Computed values

Crystal	Symmetry	Case	Functional	Remark	Result
gas-phase dissociation Htfac⁺ (rearranged) → CH3C(O)CHC(CF2)OH⁺ + F	-	parent molecule: trifluoroacetylacetone (enol)	ωB97M-V//ωB97X-D3(BJ)	not checked against measurements	dissociation energy at 0 K 3.57 eV
hydroxylated anatase TiO₂(001) at a terminal OH coverage of 4.7 nm⁻²	-	Cl atom (in Cl2HOTi; bonded to Ti; one of 2 alike) of the adsorbed product of the step O-TiCl3* + H2O → O-TiCl2(OH)* + HCl (earlier: TiCl4 binds at O-H and loses Cl as HCl), areal coverage of 0.78 per square nanometer	HSE06 ΔSCF on r2SCAN+rVV10 geometries	its lab check passed, but had no case like this; the real surface's full reconstruction is left out; the product may have lower forms	core-level Cl 2p3/2 binding energy (from the vacuum level of the adsorbate-free surface, calibrated to one measured line) 204.21 eV
amorphous SiO2 with 4.1 OH per nm²	-	reaction O-H* + Si3H8 → O-SiH(SiH3)2* + H2, 1.45 nm² cell, gas at 10 Pa	transition-state theory on r2SCAN+rVV10	this method missed its lab check on sticking probabilities; one patch of a glass that a learned potential made; the slab has a lower form	log10 of the net rate per site in s⁻¹, ignoring competing reactions (150 °C) -11.9; log10 of the net rate per site in s⁻¹, ignoring competing reactions (250 °C) -9.9; log10 of the net rate per site in s⁻¹, ignoring competing reactions (350 °C) -8.5; log10 of the net rate per site in s⁻¹, ignoring competing reactions (450 °C) -7.5
MoSi2	I4/mmm	free-standing 2.96 nm thick (101) film, 30 atomic layers, both faces Si-terminated and cut 0.99 Å above the next Mo layer, 300 K, current along [010], by projection on atomic spheres	r²SCAN	-	share of the ballistic conductance (layer 7 from the top, Si) 0.4 %; share of the ballistic conductance (layer 8 from the top, Mo) 3.9 %; share of the ballistic conductance (layer 9 from the top, Si) 0.3 %; share of the ballistic conductance (layer 10 from the top, Si) 0.2 %; share of the ballistic conductance (layer 11 from the top, Mo) 3.1 %; share of the ballistic conductance (layer 12 from the top, Si) 0.2 %
Ni₂Si	Pnma	random vacancies on the Si sublattice, 12.0 defects per 100 lattice sites, i.e. 36% of the Si sublattice	GGA-PBEsol	the lattice partly rebuilt itself on relaxing; not fully relaxed	density of states at the Fermi level 0.69 states/(eV atom)
gas-phase dissociation Al(OiPr)3 → Al(OiPr)2 + OiPr	-	-	PBE0-D3(BJ)//ωB97X-D3(BJ)	not checked against measurements	bond dissociation energy at 0 K 4.73 eV
amorphous 1:3:6 indium-gallium-zinc oxide	-	Zn atom (bonded to 4 O at 1.89 to 2.04 Å), undefected host, quenched structure no. 2	r2SCAN with semicore states	such values missed their lab check; a learned potential made the glass	quadrupole coupling C_Q of ⁶⁷Zn 18.2 MHz
β-Si₃N₄(0001) with a mixed termination of 6.0 NH₂ nm⁻² and 6.0 NH nm⁻²	-	etch step (*N)2(*NH)Si(OCH3) + HF(g) + H2O(g) → (*N)2(*NH)SiF + CH3OH(g) + H2O(g) (HF replacing OCH3, with H2O as the proton's relay), cell area 1.50 nm²	HSE06-D3(BJ)//r2SCAN+rVV10 with a ωB97M-V cluster correction	not checked against measurements	co-adsorption energy of both molecules before reaction (negative if bound) -1.19 eV; reaction energy (from the separated reactants to the separated products) -0.43 eV; reaction energy (from the separated reactants to the adsorbed products, before desorption) -1.30 eV; desorption energy of both gaseous products 0.86 eV
one scandium atom on a free-standing, defect-free graphene sheet	-	at its landing site	r2SCAN+rVV10	this method missed its lab check	distance from the sheet's mid-plane 1.96 Å
gas-phase silylation Ir(acac)(cod) + SiH4 → Ir(SiH3)(cod) + Hacac	-	Hacac: acetylacetone (enol), acac: acetylacetonate, cod: 1,5-cyclooctadiene	ωB97X-D3(BJ)	-	Ir-O distance (reacting bond in the first reactant) 2.06 Å; Ir-O Mayer bond order (reacting bond in the first reactant) 0.87; Hirshfeld charge on the Ir in the first reactant 0.20 e; H-Si distance (reacting bond in the second reactant) 1.48 Å; H-Si Mayer bond order (reacting bond in the second reactant) 0.96
[Cu(H₂O)₄]⁺(aq) + CH₅N(aq) ⇌ [Cu(CH₅N)(H₂O)₃]⁺(aq) + H₂O	-	ligand, in any protonation state: methylamine	r2SCAN-D4/SMD//B3LYP-D4 with no outer waters	the same calculation in ωB97M-V/SMD missed its lab check; the method's mean absolute error on like measurements is 8.8 log units	log10 of the binding constant at 25 °C 7.9
diamond cubic Si	Fd-3m	B on Si's site next to N on Si's site, charge 0, atom: Si with 1 N at 1.84 Å and 3 Si at 2.37 to 2.43 Å, 1.8 Å from the defect	PBEsol ΔSCF on r2SCAN geometries	such values missed their lab check; one k-point can split like atoms by about 0.3 eV; the frozen core may make Si's shifts 10 to 20% too large	core-level Si 2p binding-energy shift (relative to the perfect crystal) 0.86 eV